DFT results

formula & symmetry & case & theory & result \\
\hline
LaSe3Y & Pnma & (100) facet & r2SCAN+rVV10 & surface energy γ 0.83 J m-2 \\
GeH8O16Si3Sr4 & P1 & - & DFT-HSE06 & theoretical energy gap 6.51 eV \\
CaGeN2 & I-42d & - & DFT-HSE06 & ΔH_f -0.66 eV per atom \\
Mg3O16Pt4Zn5 & P2 & (001) facet & DFT-r2SCAN & VBM depth below vacuum 5.72 eV \\
V14Mo14PoO76 & R3 & - & r2SCAN+rVV10 & average volume per atom 14.0 Å³ per atom \\
NiPt4 & R-3m & - & DFT-r2SCAN & average volume per atom 14.6 Å³ per atom \\
Al2LiPd & Fm-3m & - & DFT-r2SCAN & crystallographic density D_x 4.99 g/cm^3; E_hull (compound itself excluded from the hull) -24 meV/atom; atomization energy per atom 3.87 eV per atom; D(E_F) 0.22 per eV per atom \\
Ga2O9Y4 & C2/m & - & DFT-HSE06 & theoretical energy gap 4.74 eV \\
Ba5Ge12Mg19 & P-62m & - & DFT-r2SCAN & ΔH_f -0.48 eV per atom \\
Hf2RbScSe6 & P-31m & - & r2SCAN+rVV10 & net magnetization 0.00 μB/atom \\
CuK2Li13O16Si4 & C2/m & - & DFT-r2SCAN & ΔH_f -2.43 eV per atom \\
AgBiCuS4Sb & Pmn21 & - & r2SCAN+D4 & average volume per atom 22.6 Å³ per atom \\
Ag8Hg3HfSn3TcTe8Se8 & C2 & - & r2SCAN+rVV10 & modulus of rigidity 10 GPa; Young's modulus 27 GPa \\
B16Bi7NaO48Sc8 & R-3 & - & r2SCANh & average volume per atom 11.2 Å³ per atom \\
B6Mg4O13 & I-43m & - & r2SCAN+U, scaled to measurement & r²SCAN+U emission energy E_em of Mn²⁺ 2.32 eV \\
Al3Ca & Cmcm & (100) facet & DFT-r2SCAN & work function Φ 3.79 eV \\
As3Ge4Ru3 & R-3m & - & DFT-r2SCAN & average volume per atom 16.3 Å³ per atom \\
chalcopyrite ZnGeAs2 & I-42d & (102) surface & DFT-r2SCAN & surface energy γ 0.74 J m-2 \\
Ba6CuO24Sn8Sr & Amm2 & - & r2SCANh & crystallographic density D_x 6.92 g/cm^3; E_hull (compound itself excluded from the hull) 39 meV/atom \\
PtRe & P-6m2 & - & DFT-r2SCAN & crystallographic density D_x 21.38 g/cm^3; E_hull (compound itself excluded from the hull) 191 meV/atom; atomization energy per atom 6.62 eV per atom; D(E_F) 0.81 per eV per atom \\
La4Si2PO8Cl & P21 & - & r2SCAN+rVV10 & compression modulus 53 GPa \\
CsHf6N12Zr3 & P31m & - & DFT-r2SCAN & net magnetization 0.00 μB/atom \\
TiCd3 & P-6m2 & (10-11) surface & r2SCAN+rVV10 & surface energy γ 1.10 J m-2 \\
GaSe27Ta52 & P1 & - & r2SCAN+D4 & average volume per atom 20.4 Å³ per atom \\